Calculated properties

Ca5Si2Bi (Fmmm, #69), neutral antisite Ca on the Bi sublattice, 32-atom cell by hybrid DFT (HSE06) → density of states within about 0.4 eV of the Fermi level 0.296 states/eV per atom
Ir4Cu3O12 (Im-3, #204), substitutional Au impurity at the Cu site, 1 in 6 by hybrid DFT (HSE06) → density of states within about 0.4 eV of the Fermi level 0.375 states/eV per atom
CrSi (P4/nmm), neutral Si vacancy, 32-atom cell by DFT (PBEsol) → density of states within about 0.4 eV of the Fermi level 0.493 states/eV per atom
LaRuSi2 (P2_1/m, #11), substitutional Y impurity at the La site, 1 in 8 by DFT (PBEsol) → density of states within about 0.4 eV of the Fermi level 0.424 states/eV per atom
L12-ordered Fe3Pt, substitutional In impurity at the Fe site, 1 in 24 by BEEF-vdW → density of states within about 0.4 eV of the Fermi level 1.048 states/eV per atom, spin polarisation near the Fermi level -43.14 %, largest spin moment on one atom 2.740 μB
FeCo2PdNi4 (P-4m2, #115), neutral antisite Fe on the Ni sublattice (next to 4 Co, 4 Ni and 4 Pd), 32-atom cell by BEEF-vdW → density of states within about 0.4 eV of the Fermi level 1.032 states/eV per atom, spin polarisation near the Fermi level -65.27 %, net spin moment of the cell 37.66 μB, largest spin moment on one atom 2.889 μB
Ca3Pd9B2Ge (P-3), La substituting for Ca (12-fold site), 1 in 9 by DFT (r2SCAN) → density of states within about 0.4 eV of the Fermi level 0.321 states/eV per atom
Ba2CuO2F2 (I4/mmm, #139), neutral Ba vacancy defect, 35-atom cell by r2SCAN+SOC → density of states within about 0.4 eV of the Fermi level 0.222 states/eV per atom
alpha-MoB2 (P6/mmm), Pd substituting for Mo, 12.5% Pd by DFT (r2SCAN) → density of states within about 0.4 eV of the Fermi level 0.400 states/eV per atom
LiTcF6 (Fm-3m, #225), neutral Tc vacancy defect, 32-atom cell by DFT (r2SCAN) → density of states within about 0.4 eV of the Fermi level 1.407 states/eV per atom
Mo2GaB (P63/mmc), neutral Mo vacancy, 32-atom cell by LAK → density of states within about 0.4 eV of the Fermi level 0.396 states/eV per atom
Sc3NbO (R-3m, #166) by r2SCAN+D3(BJ)-ATM → density of states within about 0.4 eV of the Fermi level 1.027 states/eV per atom